First-principles data

Compound; Symmetry; Case; Theory; Remark; Formation energy with Fermi level in mid gap [eV]
ordered Hf0.25Ti0.75O2; P-1, no. 2; Cl dopant on an O site, site 2i at 0.42 0.63 0.65, in the growth that favours it most; r2SCAN with HSE06 band edges; further charges may be stable; 0.85